Simulation summary

* TaW2MoSe8 in P-6m2, neutral Se vacancy (site 2 of 4), 36-atom cell, from the pure elements: PET-MAD-S 1.6 (machine-learned potential) (remark: doubtful: it includes the strain energy of another functional's geometry) formation energy 3.46 eV
* Al$_{3}$CuNi in #156, neutral Cu antisite on the Al site (CuAl) (next to 6 Al, 3 Cu and 3 Ni), relative to the pure elements, supercell of 30 atoms: GGA-PBEsol formation energy 0.62 eV
* Ag$_{3}$GaY$_{4}$ in #166, neutral Ag antisite on the Y site (AgY) (next to 5 Ag and 3 Ga), relative to the pure elements, supercell of 32 atoms: MACE-MPA-0 (machine-learned potential) formation energy 0.95 eV
* CdCrIO$_{6}$ in #149, neutral O vacancy defect (VO), relative to the pure elements, supercell of 27 atoms: LDA (remark: not the ground state; doubtful: it includes the strain energy of another functional's geometry) formation energy 1.56 eV
* Mg3Y3PdCuGa in P3, neutral Ga-on-Mg antisite, 27-atom cell, from the pure elements: HSE (remark: doubtful: it includes the strain energy of another functional's geometry) formation energy -0.84 eV
* AgSAsO in P21, neutral Ag vacancy (site 2 of 2), 32-atom cell, from the pure elements: GGA-PBEsol formation energy 0.75 eV
* AuMg$_{6}$Pt$_{5}$ in #10, neutral interstitial N atom (N$_\text{i}$), relative to the pure elements, supercell of 24 atoms: HSE (remark: doubtful: it includes the strain energy of another functional's geometry) formation energy 1.94 eV
* InGaN2 in Cc, neutral Cu interstitial, 32-atom cell, from the pure elements: r²SCAN+D3(BJ) formation energy 4.07 eV
* Br$_{2}$I$_{2}$In$_{2}$Sn in #2, neutral Br antisite on the I site (BrI), relative to the pure elements, supercell of 35 atoms: r²SCAN (remark: doubtful: it includes the strain energy of another functional's geometry) formation energy -0.46 eV
* AlV$_{3}$Zr$_{2}$ in #166, neutral vanadium vacancy defect (Va$_\text{V}$), relative to the pure elements, supercell of 24 atoms: r²SCAN formation energy 1.60 eV
* B$_{2}$FeO$_{4}$ in #15, neutral O vacancy defect (VO) (4-fold site), relative to the pure elements, supercell of 28 atoms: HSE (remark: not the ground state) formation energy 6.74 eV
* ordered In$_{0.25}$Ga$_{0.5}$Al$_{0.25}$As in #38, neutral Ga vacancy defect (VGa), relative to the pure elements, supercell of 64 atoms: GGA-PBEsol (remark: doubtful) formation energy 3.06 eV
* Mg$_{5}$Ni in #189, neutral Mg antisite on the Ni site (MgNi), Ni-rich case, periodic cell with 36 atoms: SCAN (remark: doubtful: it includes the strain energy of another functional's geometry) formation energy 0.14 eV
* As$_{4}$Cu$_{2}$Fe$_{2}$Sr$_{3}$ in #164, neutral As antisite on the Fe site (AsFe), relative to the pure elements, supercell of 33 atoms: PET-OMat-S (machine-learned potential) formation energy 0.28 eV
* hexagonal H$_{3}$LaO$_{3}$ in #176, neutral H self-interstitial (H$_\text{i}$), relative to the pure elements, supercell of 28 atoms: GGA-PBEsol formation energy 1.60 eV
* HfSe$_{3}$Te$_{3}$Zr$_{2}$ in #156, neutral Zr vacancy defect (VZr) (next to 3 Se and 3 Te), relative to the pure elements, supercell of 36 atoms: r²SCAN+D3(BJ) formation energy 5.38 eV
* W3MoO8 in Cm, neutral W vacancy (site 1 of 3), 36-atom cell, from the pure elements: AM05 (remark: doubtful: it includes the strain energy of another functional's geometry) formation energy 0.77 eV
* InMnTiS3 in Cmcm, neutral antisite In on the Ti sublattice, 36-atom cell, chemical potentials of the pure elements: GGA-PBEsol (remark: not the ground state) formation energy 3.92 eV
* O$_{8}$Ru$_{3}$Sr$_{2}$ in #12, neutral Ru vacancy defect (VRu) (site 2 of 2), relative to the pure elements, supercell of 26 atoms: PET-OMat-S (machine-learned potential) formation energy 1.12 eV
* La2Rh3Al in R-3m, neutral La vacancy, 24-atom cell, from the pure elements: GGA-PBEsol formation energy 2.25 eV
* ordered Mg$_{0.75}$Hg$_{0.25}$S in #65, neutral Hg antisite on the S site (HgS) (next to 2 Hg and 4 Mg), relative to the pure elements, supercell of 32 atoms: optB88-vdW (remark: doubtful: it includes the strain energy of another functional's geometry) formation energy 3.10 eV
* ordered HfS$_{1.5}$Se$_{0.5}$ in #11, neutral interstitial H atom (H$_\text{i}$), relative to the pure elements, supercell of 24 atoms: SevenNet-0 (machine-learned potential) (remark: doubtful: it includes the strain energy of another functional's geometry) formation energy 0.59 eV
* ordered Mg$_{0.125}$Zn$_{0.875}$S$_{0.875}$Te$_{0.125}$ in #1, neutral Zn vacancy defect (VZn) (site 3 of 7), relative to the pure elements, supercell of 32 atoms: GGA-PBEsol formation energy 2.30 eV
* Au$_{4}$CuSi$_{3}$Sr$_{2}$ in #115, neutral Cu antisite on the Au site (CuAu) (site 1 of 3), relative to the pure elements, supercell of 30 atoms: MS0 (remark: doubtful: it includes the strain energy of another functional's geometry) formation energy 0.67 eV